First-principles data

Task: estimate the HSE06-D3(BJ)//r2SCAN+rVV10 result for the reaction H2S(g) → SH* + H* (dissociative adsorption) at the two atoms of one dimer (bare Si and bare Si) on clean Si(001)-2×1 (2.36 nm² cell) (remark: not checked against measurements).
Answer: energy of adsorption before reaction, with negative values for bound states -1.09 eV and reaction energy ΔE, separated reactants → product -2.65 eV